Simulation summary

* tetragonal Sn3Hg5 in P4/mmm, tetragonal: MS2 (remark: doubtful: it includes the strain energy of another functional's geometry) energy of formation 0.02 eV per atom
* monoclinic Al5RuCuCo2Pt in Cm, monoclinic, +1.5% strain applied along the [010] axis: r2SCAN lattice constant a 11.96 Å, lattice constant b 4.068 Å, lattice constant c 6.842 Å, density 7.296 g/cm³, mean distance to the nearest neighbour 2.443 Å, shortest distance from Al to its first shell of neighbours 2.340 Å
* bismuth-IV: HSE06 density of states within about 0.2 eV of the Fermi level 0.457 states/eV per atom
* Mo6MnFeAl4C4 in Cm: r2SCAN net moment 0.18 μB per atom
* orthorhombic ZnNi2Sc2 in Immm, orthorhombic, -1.5% isotropic strain within the (010) plane: r2SCAN longest distance from Zn to its first shell of neighbours 2.466 Å, strain normal to the (010) plane 1.315 %
* orthorhombic SnAg3Sr4 in Pmm2, orthorhombic: PBEsol density of states within about 0.2 eV of the Fermi level 0.688 states/eV per atom
* monoclinic GaFeI6 in Cm, monoclinic: LDA net moment 0.62 μB per atom
* rhombohedral Co2LiIO6 in R3, rhombohedral: PET-OMat-S (machine-learned potential) elastic constant C44 82.50 GPa, Poisson's ratio (Hill average) 0.255, longitudinal speed of sound in a polycrystal 6.073 km/s, transverse speed of sound in a polycrystal 3.482 km/s, elastic Debye temperature 530.7 K